{"compound": "TaAcO4", "space_group": "Cmc21, orthorhombic", "method": "DFT-r2SCAN", "heat of formation [eV atom⁻¹]": -3.5}
{"compound": "ZrAuIn", "space_group": "F-43m", "method": "DFT-r2SCAN", "net spin moment [μ_B/atom]": 0.0}
{"compound": "GaKCs2F6", "space_group": "Fm-3m, cubic", "method": "DFT-HSE06", "theoretical electronic band gap [eV]": 8.9}
{"compound": "Ir2LaBa3O9", "space_group": "P63/mmc, hexagonal", "system": "neutral V(O) defect", "method": "DFT-r2SCAN", "vacancy-induced change in total magnetic moment [Bohr magnetons]": -0.12}
{"compound": "ordered GeTe0.5S0.5", "space_group": "P21/m, monoclinic", "method": "DFT-r2SCAN", "ρ [g/cm^3]": 5.01, "ΔE vs. competing phases [meV per atom]": 106, "cohesive energy E_c [eV atom⁻¹]": 3.32}
{"compound": "ordered AgIn0.5Ga0.5S2", "space_group": "I-4, tetragonal", "method": "DFT-r2SCAN", "compression modulus [GPa]": 63}
{"compound": "Zr3UN4", "space_group": "P2/c, monoclinic", "system": "temperature: 1600", "method": "PET-OMat", "CTE anisotropy Δα (max − min over a, b and c) between 300 K and 1600 K, from MD using a universal MLIP [10⁻⁶/K]": 0.5}
{"compound": "Pt5Sc6", "space_group": "I4/mmm, tetragonal", "method": "r2SCAN+rVV10", "G-modulus [GPa]": 43, "elastic modulus (E) [GPa]": 115}
{"compound": "SnHgNa2Te4(001)", "space_group": "I-4, tetragonal", "method": "r2SCAN+rVV10", "surface energy σ [J/m2]": 0.3}
{"compound": "TiBiO3Br", "space_group": "C2/m, monoclinic", "method": "DFT-HSE06", "heat of formation [eV atom⁻¹]": -2.1}
{"compound": "PdBa6(210)", "space_group": "Pnma, orthorhombic", "method": "DFT-r2SCAN", "surface energy σ [J/m2]": 0.3}
{"compound": "Sn2Ba3", "space_group": "R-3, rhombohedral", "method": "DFT-r2SCAN", "compression modulus [GPa]": 20}
{"compound": "Ga2Si2O7", "space_group": "C2/c, monoclinic", "method": "the study of doping limits (r2SCAN, against HSE06's band edges)", "Fermi-level limit for hole doping, measured upward from the top of the valence band [eV]": 1.46, "E_C − E_F at the n-type doping limit [eV]": 0.74}
{"compound": "Cu24NbP7Se16S16", "space_group": "Cm", "method": "r2SCANh", "theoretical electronic band gap [eV]": 1.5}
{"compound": "La2PoI2", "space_group": "P-3m1, trigonal", "method": "vdW-DF3-opt2", "V/N [Å3/atom]": 39}
{"compound": "hexagonal WC(11-20)", "space_group": "P-6m2, hexagonal", "method": "DFT-r2SCAN", "work function φ [eV]": 4.7, "experiment": "WC (P-6m2): work function 4.3 eV (approximate value)"}
{"compound": "ZrFe2SiC", "space_group": "Cmcm", "method": "DFT-r2SCAN", "maximum local magnetic moment [Bohr magnetons]": 1.78, "saturation magnetisation μ_0M_s [T]": 0.00, "magnitude of the spin polarisation of the Fermi-level density of states [%]": 0.00, "ferromagnetic stabilization energy relative to the lowest competing magnetic order [meV per magnetic atom]": -40}
{"compound": "Bi2AgLa", "space_group": "P4/nmm, tetragonal", "method": "r2SCAN+rVV10", "G-modulus [GPa]": 28, "elastic modulus (E) [GPa]": 74}
{"compound": "tetragonal Nb4N3", "system": "isolated Cu impurity", "method": "DFT-r2SCAN", "enthalpy of solution of Cu [eV]": 1.88, "enthalpy of solution of Cu at saturation [eV]": 1.88, "ΔV_rel(Cu) [Å3]": -1.1, "excess of the dissolution enthalpy at saturation over its element-referenced value [eV]": 0.00}
{"compound": "BaB4O7", "space_group": "Pnma, orthorhombic", "method": "DFT-r2SCAN", "ρ [g/cm^3]": 4.55, "ΔE vs. competing phases [meV per atom]": -13, "cohesive energy E_c [eV atom⁻¹]": 6.70, "experiment": "BaB4O7 (monoclinic, P21/c): density 3.57 g/cm³ (single crystal)"}
{"compound": "Ni9MgLu2(0001)", "space_group": "R3m, rhombohedral", "method": "DFT-r2SCAN", "surface energy σ [J/m2]": 1.9}
{"compound": "CuPdSr2", "space_group": "P21/m, monoclinic", "method": "r2SCAN+rVV10", "heat of formation [eV atom⁻¹]": -0.3}
{"compound": "D011 Al3Ni(011)", "method": "DFT-r2SCAN", "remark": "on (011), O next to Al, H to Ni", "r2SCAN energy of H2O fragments coadsorbed on neighboring sites [eV]": -2.29}
{"compound": "Cs3In2Cl9", "space_group": "R-3c", "method": "a fit to the RPA's screening (on r2SCAN's bands)", "screening wavenumber [Å⁻¹]": 1.24}
{"compound": "TiZnN2(100)", "space_group": "Pna21, orthorhombic", "system": "atoms: as cut", "method": "DFT-r2SCAN", "ionisation potential from a semi-local functional [eV]": 4.79, "electron affinity (semilocal DFT) [eV]": 2.11}
{"compound": "SnCaBa", "space_group": "Pnma, orthorhombic", "method": "DFT-r2SCAN", "net spin moment [μ_B/atom]": 0.0}
{"compound": "monoclinic NbTe2", "space_group": "C2/m", "method": "optB86b-vdW", "heat of formation [eV atom⁻¹]": -0.5}
{"compound": "Bi8Te3", "space_group": "R-3m", "method": "r2SCAN+D4", "elongation ratio of the Wulff shape": 1, "degree of flatness of the equilibrium particle shape": 2.23, "Wulff area fraction of the main facet family [%]": 49, "average surface energy of the equilibrium crystal shape [J/m2]": 0.32, "ΔE_f (5 nm particle) [eV atom⁻¹]": -0.016, "Wulff shape sphericity Ψ": 0.80}
{"compound": "Au2Ca4SrO8", "space_group": "I4/mmm, tetragonal", "method": "DFT-r2SCAN", "heat of formation [eV atom⁻¹]": -2.2}
{"compound": "As4S5", "space_group": "P21/m, monoclinic", "method": "r2SCAN+rVV10", "net spin moment [μ_B/atom]": 0.0}
{"compound": "corundum-type Ta2Mg4O9", "method": "derived from a search for surface states (r2SCAN)", "remark": "may differ on a face or cut of like energy", "semilocal E_g(surface)/E_g(bulk) [%]": 99}
{"compound": "ordered PbZr0.8Ti0.2O3", "space_group": "Cm, monoclinic", "method": "DFT-HSE06", "heat of formation [eV atom⁻¹]": -2.5}